Calculated properties

crystal & system & method & remark & result \\
\hline
amorphous InGaZnO4 (cooled at 270 K/ps) & O atom (bonded to 1 Ga and 2 Zn; 3.72 Å from the defect) at an O vacancy holding two H (charge +2; as one H on metal and a hydroxyl; the missing O was bonded to 2 In and 1 Ga; nearest metals Ga at 1.8 Å, In at 2.4 Å, Zn at 2.9 Å, In at 3.0 Å and In at 3.7 Å) & HSE06 on r2SCAN geometries & such values missed their lab check; a learned potential made the glass & electric quadrupole coupling constant C_Q of the O-17 nucleus 4.06 MHz \\
Si(100)-(2×1), with one NH2 and one H on each dimer, and every NH2 on the same side of the row & surface N atom (bonded to 3 H and Si; donating an H bond to Cl, donating an H bond to N; 0.1 Å below the adsorbate-free surface's top heavy atom) beside reacted Cl2 (split into Cl (on Si) and Cl (with no bond to the surface)), coverage 0.85 per nm² & r2SCAN ΔSCF on r2SCAN+rVV10 geometries & other products may be lower & BE(N 1s) relative to E_vac of the surface prior to adsorption (single-line experimental calibration) 404.54 eV \\